DFT results

WSi$_2$ (tungsten silicide) (space group I4/mmm), Sc replacing Si
functional: optB86b-vdW on r2SCAN geometries
remark: not checked against measurements; may not be converged with the cell's size
solution energy (against bulk Sc and bulk Si): 1.02 eV

TiAl3 (space group I4/mmm), Sb on Ti's site, rich limits set by the pure elements or spontaneous vacancies, ignoring other compounds
functional: optB86b-vdW on r2SCAN geometries
remark: not checked against measurements
solution energy (Ti-rich, Sb from bulk Sb): 3.40 eV
solution energy (Al-rich, Sb from bulk Sb): 1.79 eV

TaN (tantalum(III) nitride) (space group P-62m), Li replacing Ta, most favorable crystallographically distinct site, rich conditions limited only by the pure elements or spontaneous vacancies, no other intermetallics or compounds included
functional: PBEsol on r2SCAN geometries
remark: not checked against measurements; may not be converged with the cell's size
solution energy (Ta-rich, Li from bulk Li): 0.80 eV
solution energy (N-rich, Li from bulk Li): -1.89 eV

Ni$_3$Si (trinickel silicide) (space group Pm-3m), Bi replacing Ni, rich limits from the elemental reference phases or the onset of spontaneous vacancy formation, neglecting secondary compound phases
functional: optB86b-vdW on r2SCAN geometries
remark: not checked against measurements
solution energy (Ni-rich, Bi from bulk Bi): 3.92 eV
solution energy (Si-rich, Bi from bulk Bi): 3.32 eV

Pd2Si (space group P-62m), W on Si's site, the lowest of the inequivalent sites, rich limits set by the pure elements or spontaneous vacancies, ignoring other compounds
functional: PBEsol on r2SCAN geometries
remark: not checked against measurements
solution energy (Pd-rich, W from bulk W): 1.49 eV
solution energy (Si-rich, W from bulk W): 3.79 eV

Ti$_2$CN (space group I4$_1$/amd), O at a vacancy trap on the C sublattice, O coordinated to 6 Ti, one N atom shifted from its own site onto the C sublattice, vacancy formation energy included, O referenced to O$_2$ gas and removed C to elemental C
functional: r2SCAN+rVV10 on rescaled r2SCAN geometries
remark: not checked against measurements
solution energy (without zero-point energy): -3.77 eV
solution energy (with zero-point energy from r2SCAN): -3.75 eV

an extra Ca atom in hydrogenated amorphous silicon carbonitride (SiCN:H) with 21% H, charge +2, Fermi level at mid-gap, mean over cells' lowest sites
functional: r2SCAN+rVV10 on r2SCAN geometries
remark: not checked against measurements; the glass is a bond-switching model; the guest binds to a flaw of the glass in some cells; the glass settled further in some cells
solution energy (against bulk Ca): -2.00 eV
solution energy (against a free Ca atom): -4.23 eV

MoC (molybdenum monocarbide) (space group P-6m2), interstitial Re atom
functional: optB86b-vdW on r2SCAN geometries
remark: not checked against measurements; it pushes an atom of Mo off its site
solution energy (against bulk Re): 9.03 eV

Ni$_2$Si (dinickel silicide) (space group Pnma), interstitial Cr atom
functional: DFT (r2SCAN)
remark: not checked against measurements; it pushes an atom of Ni off its site
solution energy (against bulk Cr): 3.75 eV

interstitial Co in amorphous SrTiO$_3$, q = +3 e, Fermi level in mid-gap, arithmetic mean over the global-minimum sites of the cells
functional: HSE06 on r2SCAN geometries
remark: not checked against measurements; a learned potential made the glass
solution energy (against a free Co atom): -3.20 eV

Ta2AlC (space group P63/mmc), Ir on C's site
functional: optB86b-vdW on r2SCAN geometries
remark: not checked against measurements
solution energy (against bulk Ir and diamond): 6.73 eV

Ta$_2$C (ditantalum carbide) (space group P-3m1), O at a vacancy trap on the C sublattice, relative to the defect-free crystal, O adjacent to 6 Ta, H$_2$O as O source and H$_2$ as by-product, pure C as reservoir for the removed C
functional: DFT (r2SCAN)
remark: not checked against measurements
solution energy (without zero-point energy): 1.35 eV
solution energy (with zero-point energy): 1.12 eV